Computed values

[GGA-PBEsol] orthorhombic TiMo (#59), (010) facet, slab thickness = 7.9 Å: surface energy = 2.7 J/m²